First-principles data

| compound | symmetry | case | expt. | method | remark | result |
|---|---|---|---|---|---|---|
| Al5As3Sb2 | Cm | - | - | MS0 | - | m_h* (harmonic average over directions) 0.374 m_e |
| Sc2HfSiO7 | Cm | Se substituting for O (site 3 of 5), 14.3% Se | - | TASK | - | calculated largest energy gap near the Fermi level 4.357 eV; calculated ε(lowest unoccupied) − ε(highest occupied) 4.357 eV |
| ordered GaP₀.₈Sb₀.₂ | I4̄, #82 | - | - | revM06 | - | calculated largest energy gap near the Fermi level 3.217 eV; calculated ε(lowest unoccupied) − ε(highest occupied) 3.217 eV |
| Al₂LaSc₂(100) surface | P4/mbm, #127 | 12.8 Å thick film | - | GAM | - | calculated E_gap 0.00 eV |
| Cl₄F₂K₂Ru | C2/m, #12 | Ca_K defect, 1 in every 8 substituted | - | HSE12 | - | calculated ε(lowest unoccupied) − ε(highest occupied) 0.912 eV; total spin magnetic moment of the cell 7 μ_B; largest local magnetic moment (spin contribution) 1.394 μ_B |
| CNi₃ | P6₃22, #182 | Pd_Ni defect, 1 in every 18 substituted | - | HSE | - | average DOS within approximately ±0.4 eV of the Fermi level 0.386 states/eV per atom |
| W2VSnS8 | Imm2 | neutral V-on-W antisite, 24-atom cell, from the pure elements | - | MS-B86bl | doubtful: it includes the strain energy of another functional's geometry | defect formation enthalpy ΔH_f -0.30 eV |
| Al₃V₅ | C2/m, #12 | - | - | BEEF-vdW | - | average DOS within approximately ±0.4 eV of the Fermi level 0.914 states/eV per atom |
| Hf2RhZn | P4/mmm | - | - | GGA-PBEsol | - | heat of formation -0.52 eV atom⁻¹ |
| AlCoY₂(110) surface | P4/mmm, #123 | 7.2 Å thick film | - | PBEsol+DMFT | - | largest local d moment surviving at long times in the paramagnet 1.173 μ_B; max. d-shell μ_inst 1.704 μ_B; m*/m_band 2.248 |
| Hf₃S₈Sn | P2/m, #10 | Nb_Hf defect (site 1 of 2), 1 in every 6 substituted | - | HSE06+D3(BJ) | doubtful: the moment doesn't fit the electron count, so bands are partly filled on this k-mesh | calculated largest energy gap near the Fermi level 0.405 eV; calculated ε(lowest unoccupied) − ε(highest occupied) 0.000 eV; total spin magnetic moment of the cell 0.750 μ_B; largest local magnetic moment (spin contribution) 0.405 μ_B |
| CrGdO₄ | - | (110)-cut slab, around 10 angstroms thick, outermost oxygen swapped out for selenium | - | HSE | - | magnetic moment 1.38 μ_B/atom |
| CdHgOSe | Pca21 | (100) surface, 16.7 Å film | - | r2SCAN+rVV10 | - | electron affinity 5.19 eV |
| Au₃PdZr₂ | P4mm, #99 | Cd_Pd defect, 1 in every 4 substituted | - | r2SCAN+rVV10 | - | substitution energy 1.71 eV |
| MnScSi | Pnma, #62 | - | MnScSi (Fe2P type, P-62m): density = 4.44 g/cm³ (X-ray density, X-ray diffraction) | r²SCAN | - | a 6.717 Å; length of lattice vector b 3.851 Å; unit cell dimension c 7.770 Å; ρ 4.230 g cm⁻³; average nearest-neighbor distance 2.601 Å; mean separation ⟨d⟩ between silicon and its 9 closest neighbors 2.686 Å |
| Li₃Na₃NiO₆Zn₂ | P31m, #157 | - | - | r²SCAN | - | heat of formation -1.63 eV atom⁻¹ |
| Ga₅InSe₅Te | Cm, #8 | - | - | HSE06+D3 | - | a 16.91 Å; length of lattice vector b 3.858 Å; unit cell dimension c 12.22 Å; ρ 5.062 g cm⁻³; average nearest-neighbor distance 2.485 Å; conventional unit cell angle β 125.8 ° |
| NiPt₂Si₄ | R3̄m, #166 | - | - | GGA-PBEsol | - | bulk modulus 177 GPa |
| O₂Si | Cmc2₁, #36 | H_O defect (site 2 of 5), 1 in every 16 substituted | undoped O2Si (amorphous, fused silica): band gap = 9.0 eV (298 K) | TM | - | calculated largest energy gap near the Fermi level 3.553 eV; calculated ε(lowest unoccupied) − ε(highest occupied) 1.315 eV |
| C₂GeHf₄Zn | P6̄m2, #187 | Sc_Hf defect (site 2 of 2), 1 in every 16 substituted | - | HSE | - | average DOS within approximately ±0.4 eV of the Fermi level 0.316 states/eV per atom |
| ordered PtSe₁.₅Te₀.₅ | P3m1, #156 | neutral Se_Pt defect (site 3 of 4), simulation box of 36 atoms | - | rVV10 | - | average DOS within approximately ±0.4 eV of the Fermi level 0.335 states/eV per atom |
| CoIr₂(100) surface | C2/m, #12 | 9.3 Å thick film | - | GGA-PBEsol | - | specific surface energy 3.33 J m-2 |
| CoLa₄Ni₃O₁₀ | P1̄, #2 | - | - | HISS | - | magnetic moment 0.28 μ_B/atom |
| YScMn2CSi2 | Cm | (010) surface, 9.2 Å film | - | HSE | - | calculated E_gap 0.00 eV |